Crystal, Space group, Case, Method, Remark, Result
cubic MgCu4In, F-43m, -, r2SCAN meta-GGA, -, net magnetic moment 0.00 μB per atom
trigonal Ba2Sr6YbS9, P-31m, neutral Va_S, r2SCAN+rVV10, -, change of the net moment by a vacancy 0.25 μB
cubic LiNi3O4, Pm-3m, -, r2SCAN meta-GGA, -, density 6.06 g/cm³; energy above competing phases 75 meV/atom; cohesive energy 4.65 eV/atom; states at Fermi level 0.28 per eV per atom
orthorhombic Ac3GeSe2, Immm, -, r2SCAN meta-GGA, -, net magnetic moment 0.00 μB per atom
triclinic Hf7O13(TeO3), P1, -, r2SCAN meta-GGA, with spin-orbit coupling, energy above competing phases 31 meV/atom
monoclinic Rb2MgZn2Si2H10, C2/c, -, r2SCAN meta-GGA, -, density 2.46 g/cm³; energy above competing phases 21 meV/atom; cohesive energy 2.45 eV/atom
rhombohedral NaAcMg4Zn12N12, R3, -, HSEsol, -, net magnetic moment 0.00 μB per atom
orthorhombic InGa2AlO6, Pna21, -, r2SCAN meta-GGA, -, volume 10.6 Å³ per atom
orthorhombic CuIrO4, Cmmm, -, r2SCAN meta-GGA, -, density 8.65 g/cm³; energy above competing phases 20 meV/atom; cohesive energy 4.47 eV/atom; states at Fermi level 0.30 per eV per atom
MgBeTe2, I-42d, -, QSGW with the vertex, -, band gap by QSGW with the vertex 3.57 eV; least direct gap by QSGW with the vertex 3.57 eV
Li6Zn3N4, P3m1, -, r2SCAN meta-GGA, -, density 3.82 g/cm³; energy above competing phases 21 meV/atom; cohesive energy 2.96 eV/atom
trigonal Sr2Hf6N9, P-31m, -, r2SCAN meta-GGA, -, formation energy -1.79 eV per atom